Simulation summary

compound & space group & case & functional & result \\
\hline
ZrCu₂Hg & Fm3̄m & - & r2SCAN & lowest zone-centre optic mode frequency (negative when imaginary) 128.3 cm⁻¹ \\
LiCdPTe4 & I-4 & -2.4% uniaxial strain along [110] & r2SCAN & lowest zone-centre optic mode frequency (negative when imaginary) 27.04 cm⁻¹ \\
Na4BaP2 & R-3m & - & PBEsol & lowest zone-centre optic mode frequency (negative when imaginary) 66.95 cm⁻¹ \\
KClF₆ & R3̄ & +0.75% uniaxial strain parallel to [112̄0] & r2SCAN & lowest zone-centre optic mode frequency (negative when imaginary) 63.49 cm⁻¹; average high-frequency dielectric constant 2.468; mean long-wavelength refractive index 1.571 \\
C₅Sn₃ & R3m & - & r2SCAN & lowest zone-centre optic mode frequency (negative when imaginary) 69.85 cm⁻¹ \\
CaYC4 & Cmmm & +1% uniaxial strain along [001] & PBEsol & lowest zone-centre optic mode frequency (negative when imaginary) 94.12 cm⁻¹ \\
MgHg5Se4Te2 & P3m1 & -1% biaxial strain in the (0001) plane & PET-MAD-S 1.6 (machine-learned potential) & lowest zone-centre optic mode frequency (negative when imaginary) 15.74 cm⁻¹ \\
Al4P3As & P-4m2 & +0.8% uniaxial strain along [100] & r2SCAN & lowest zone-centre optic mode frequency (negative when imaginary) 103.8 cm⁻¹; Tr(κL)/3 at 300 K 54.18 W m⁻¹ K⁻¹; κ_lat ⊥ c at 300 K 62.17 W m⁻¹ K⁻¹; phonon thermal conductivity along the c-axis at 300 K 38.20 W m⁻¹ K⁻¹; mean κ_lat of the monoisotopic crystal at T = 300 K 54.18 W m⁻¹ K⁻¹ \\
BaCaRh2Ge2 & P4mm & - & PBEsol & lowest zone-centre optic mode frequency (negative when imaginary) 86.82 cm⁻¹; phonon-limited basal-plane resistivity at 300 K 66.25 uOhm cm; phonon-limited electrical resistivity ρc at 300 K 45.55 uOhm cm; electron-phonon mass enhancement parameter λ 0.512; mean free path le of conduction electrons at 300 K 4.168 nm \\
SnSi₃ & P4̄m2 & - & PBEsol+SOC & lowest zone-centre optic mode frequency (negative when imaginary) 87.24 cm⁻¹ \\
Ti₃Ta₃Al₂C₄ & P3̄m1 & - & PET-MAD-S 1.6 (machine-learned potential) & lowest zone-centre optic mode frequency (negative when imaginary) 66.16 cm⁻¹ \\
GeSi₁₁C₂ & R3m & under uniaxial strain of -2.4% in the [0001] direction, other dimensions fixed & SevenNet-0 (machine-learned potential) & lowest zone-centre optic mode frequency (negative when imaginary) 51.52 cm⁻¹ \\